First-principles data

r2SCAN predicts that a Ga2TlSm5(102) slab [I4/mcm] has an E_vac − EF of 3.22 eV.
r2SCAN gives an AlIr5Sc2B2(101) slab [P4/mbm] an E_vac − EF of 3.91 eV.
r2SCAN predicts that a Zr2ScSb(210) slab [P42/mmc] has an E_vac − EF of 3.61 eV.
r2SCAN gives the (112) surface of Zr2Nb2Rh [I4/mmm] an E_vac − EF of 3.93 eV.
r2SCAN gives the (001) surface of Sc2Nb3Si3 [Cmcm] an E_vac − EF of 3.44 eV.
r2SCAN predicts that a GaIrV6(210) slab [Pm-3] has an E_vac − EF of 4.22 eV.
LDA predicts that a GaSc3N2(10-10) slab [P63/mmc] has an E_vac − EF of 3.25 eV.
r2SCAN predicts that a Fe3ZrGe2(10-12) slab [P63/mmc] has an E_vac − EF of 3.96 eV.